Simulation summary

compound & space group & case & theory & remark & result \\
\hline
Co$_4$Pd$_2$Ni & R3m, no. 160 & - & LDA & - & density of states within about 0.2 eV of the Fermi energy 1.207 states/eV per atom; DOS spin polarization near E$_F$ -67.45 %; largest local spin magnetic moment μ$_{spin}$ 1.748 μB \\
TaMn$_2$Co$_3$ & Cmmm, no. 65 & (010) facet, 18.5 Å film & r2SCAN & - & density of states within about 0.2 eV of the Fermi energy 0.449 states/eV per atom; DOS spin polarization near E$_F$ 33.04 %; largest local spin magnetic moment μ$_{spin}$ 3.791 μB \\
AuAl$_2$ (purple plague) & - & thin (311)-oriented layer, about 13 Å thick & r2SCAN & - & density of states within about 0.2 eV of the Fermi energy 0.419 states/eV per atom \\
TiTa2NbC4 & I-4m2 & (100) surface, 4.4 Å film & HSE06 & doubtful & density of states within about 0.2 eV of the Fermi energy 0.348 states/eV per atom \\
Rh$_7$Al$_3$ & C2/m, no. 12 & - & AM05 & - & density of states within about 0.2 eV of the Fermi energy 0.773 states/eV per atom \\
Hf$_2$Pd$_2$Au & - & thin (001)-oriented layer, about 10 Å thick (on the ordered crystal's own axes), with Ag for the outermost Au & HSE06 & - & density of states within about 0.2 eV of the Fermi energy 0.534 states/eV per atom \\
RhGeO$_4$ & Cmmm, no. 65 & - & vdW-DF3-opt1 & - & density of states within about 0.2 eV of the Fermi energy 0.483 states/eV per atom \\
1T-tantalum carbosulfide & P-3m1, no. 164 & two-dimensional crystal, 3 layers & LDA & - & density of states within about 0.2 eV of the Fermi energy 0.283 states/eV per atom \\
Ge$_2$Te$_3$ & R-3m, no. 166 & two-dimensional crystal, 2 layers & rev-vdW-DF2 & - & density of states within about 0.2 eV of the Fermi energy 0.661 states/eV per atom \\
NbRhCoGa & F-43m, no. 216 & (110) facet, 10.7 Å film & BEEF-vdW & - & density of states within about 0.2 eV of the Fermi energy 0.680 states/eV per atom; DOS spin polarization near E$_F$ 20.83 %; largest local spin magnetic moment μ$_{spin}$ 1.202 μB \\
Y$_3$Cu$_2$Zn$_4$ & C2/m, no. 12 & - & WC & - & density of states within about 0.2 eV of the Fermi energy 0.852 states/eV per atom \\
Au$_8$Ag$_3$ & C2/m, no. 12 & (100) facet, 4.4 Å film & HISS & - & density of states within about 0.2 eV of the Fermi energy 0.221 states/eV per atom \\
Hf$_4$MoPd$_3$ & P4/mmm, no. 123 & (110) facet, 4.6 Å film & HSE06 & - & density of states within about 0.2 eV of the Fermi energy 0.638 states/eV per atom \\
PdCu8 & - & (100) film, about 12 Å thick ({110} on the underlying cubic axes), with Zn for the outermost Cu & WC & - & density of states within about 0.2 eV of the Fermi energy 0.324 states/eV per atom \\
Gd$_2$AgZn & P4/mmm, no. 123 & - & HSE06 & - & density of states within about 0.2 eV of the Fermi energy 0.510 states/eV per atom; DOS spin polarization near E$_F$ 10.13 %; largest local spin magnetic moment μ$_{spin}$ 7.291 μB \\
NbWMo3 & I4mm & (100) surface, 6.3 Å film & r2SCAN & - & density of states within about 0.2 eV of the Fermi energy 0.963 states/eV per atom \\
La$_2$Pd$_2$Au$_3$ & C2/m, no. 12 & (001) facet, 20.1 Å film & HSE06 & - & density of states within about 0.2 eV of the Fermi energy 0.346 states/eV per atom \\
Sc$_5$Ag$_4$Zn & P4/mmm, no. 123 & (101) facet, 6.6 Å film & r2SCAN & doubtful & density of states within about 0.2 eV of the Fermi energy 0.785 states/eV per atom \\
Sc2ZnGa & Fm-3m & - & N12 & - & density of states within about 0.2 eV of the Fermi energy 0.685 states/eV per atom; average electron speed at the Fermi level 2.952 10⁵ m/s \\
WAg & Cmme & (100) surface, 9.4 Å film & r2SCAN & - & density of states within about 0.2 eV of the Fermi energy 0.566 states/eV per atom \\
Fe$_2$Pd$_6$Ag & - & thin (001)-oriented layer, about 8 Å thick (on the ordered crystal's own axes), with Ni for the outermost Fe & PBEsol+SOC & - & density of states within about 0.2 eV of the Fermi energy 1.496 states/eV per atom; largest local spin magnetic moment μ$_{spin}$ 0.987 μB; maximum absolute m$_{orb}$ over all atomic sites 0.144 μB \\
BaMgAu & P4/nmm, no. 129 & - & LDA & - & density of states within about 0.2 eV of the Fermi energy 0.709 states/eV per atom \\
BaSrMgIn & F-43m & (110) surface, 8.8 Å film & EV93 & doubtful & density of states within about 0.2 eV of the Fermi energy 0.972 states/eV per atom \\
WMo2AlN4 & P3m1 & (11-20) surface, 7.4 Å film & TM & doubtful: a missing or small moment may come from starting with too little spin, or none & density of states within about 0.2 eV of the Fermi energy 0.313 states/eV per atom \\
YB6 & Pm-3m & (110) surface, 5.8 Å film & PBEsol & - & density of states within about 0.2 eV of the Fermi energy 0.319 states/eV per atom \\
Pd$_5$Te & Cmmm, no. 65 & (010) facet, 11.5 Å film & PBEsol & - & density of states within about 0.2 eV of the Fermi energy 0.684 states/eV per atom \\
VW$_3$N$_4$ & Imm2, no. 44 & (100) facet, 5.7 Å film & HSE06 & - & density of states within about 0.2 eV of the Fermi energy 0.260 states/eV per atom \\
LaAg2Al2 & P4/nmm & (100) surface, 13.2 Å film & GAM & - & density of states within about 0.2 eV of the Fermi energy 0.803 states/eV per atom \\
CoAg$_2$Cu$_3$ & P-3m1, no. 164 & (10-10) facet, 9.2 Å film & HSE06 & doubtful: the cells may be in different spin or electronic states, so their differences needn't come from the stated change & density of states within about 0.2 eV of the Fermi energy 0.270 states/eV per atom; DOS spin polarization near E$_F$ -2.45 %; largest local spin magnetic moment μ$_{spin}$ 2.215 μB \\
VCo$_3$ & - & thin (0001)-oriented layer, about 14 Å thick & optB88-vdW & doubtful & density of states within about 0.2 eV of the Fermi energy 1.082 states/eV per atom; DOS spin polarization near E$_F$ -18.86 %; largest local spin magnetic moment μ$_{spin}$ 1.018 μB \\
ScFe$_6$Ge$_4$ & R-3m, no. 166 & (0001) facet, 19.6 Å film & PBEsol & not the ground state & density of states within about 0.2 eV of the Fermi energy 0.968 states/eV per atom; DOS spin polarization near E$_F$ -28.84 %; largest local spin magnetic moment μ$_{spin}$ 2.038 μB \\
Ta$_2$BP & P6$_3$/mmc, no. 194 & (11-20) facet, 8.3 Å film & MGGAC & - & density of states within about 0.2 eV of the Fermi energy 0.469 states/eV per atom \\